Calculated properties

TiTaO₄ (space group Cmm2) by r²SCAN -> E_f -3.13 eV/atom
MnPdO₄ (space group P2₁2₁2) by r2SCAN+U -> energy above the convex hull of competing phases 35 meV/atom
Mg3HgPo4 (space group P-43m) by r2SCAN+rVV10 -> bulk modulus B 34 GPa
Zn3Sb2Se6 (space group I-43m) by HSE06 -> calculated lowest direct bandgap 2.84 eV
Li2CuBi (space group F-43m), temperature: 300 by Boltzmann equation in PET-MAD, on a structure that the potential relaxed and DFT didn't -> wave-like tunneling fraction of κ_L at 300 K from the Boltzmann transport equation with a machine learning potential 9.06 %, relative contribution of four-phonon processes to the scattering of heat-carrying modes at 300 K, from the Boltzmann transport equation with a machine-learned potential 24.6 %, MLIP-BTE mean free path Λ_50 at 50% thermal conductivity accumulation at 300 K 9.5 nm, MLIP lattice thermal conductivity in the a direction at 300 K from the phonon BTE 2.48 W/(m·K), κ_lat along the b axis at 300 K from the phonon Boltzmann equation with a machine-learned potential 2.48 W/(m·K), lattice contribution to the c-axis thermal conductivity at 300 K from Boltzmann transport theory with a machine learning potential (MLP) 2.48 W/(m·K)
rocksalt magnesium selenide by r²SCAN -> calculated electronic band gap 2.45 eV; vs expt.: MgSe (zinc blende, F-43m): band gap = 4.05 eV (300 K)
Ra₈Sn₃Bi (space group Pm3̄m) by r²SCAN (remark: the magnetic order is undecided) -> largest site-resolved magnetic moment 0.02 μB, volume magnetization μ_0M 0.02 T, absolute spin polarisation at the Fermi level 68 %
KTl₂AlF₆ (space group Fm3̄m) by r2SCAN+rVV10 -> E_f -3.00 eV/atom